formula, space group, functional, computed direct band gap [eV]
Ba₃ZnN₂O, "P4/mmm, #123", hybrid DFT (HSE06), 1.315
2H-barium nickelate, -, hybrid DFT (HSE06), 3.193